First-principles data

Within r²SCAN molecular dynamics, the recoil ejection of HfCl2 from the surface of reconstructed bare monoclinic HfO2(001) with O then replaced by 2 Cl at 2.8 per nm² (collective outward surface-normal recoil of 11.56 eV on HfCl2 with its co-shared ligands, 3 Hf-O and 2 Cl-Hf substrate bonds, Hf 2.27 Å below the highest atom, 1.06 nm² cell, 0 K, one trajectory, ejecta = kicked atoms and ligands that came along, less those that separated) (remark: may be off, as the trajectory didn't conserve energy well) is found to have an out-of-plane kinetic energy of the departing fragment at 20.04 fs of 9.58 eV, an out-of-plane kinetic energy of the departing fragment at 38.04 fs of 6.88 eV, an out-of-plane kinetic energy of the departing fragment at 62.04 fs of 4.22 eV, an out-of-plane kinetic energy of the departing fragment at 92.04 fs of 2.85 eV, an out-of-plane kinetic energy of the departing fragment at 131.04 fs of 1.65 eV and an out-of-plane kinetic energy of the departing fragment at 182.04 fs of 0.95 eV.